DFT results

| crystal | system | functional | remark | formation energy of the defect with charge q = +3 [eV] |
|---|---|---|---|---|
| Ga vacancy near the interface of SiO$_2$ on the polar faces of Al$_{0.25}$Ga$_{0.75}$N | 3.9 Å into the Al0.25Ga0.75N from interface 2, the N face, (000-1), of Al0.25Ga0.75N against SiO2, at a site bonded to 4 N, Fermi level at the VBM of Al0.25Ga0.75N, against α-Ga | HISS | one site in one model; the defect moves or rebonds away from this site; not converged with the cell's size; a hybrid's energy for a metal is a doubtful reference; not checked against measurements | 3.26 |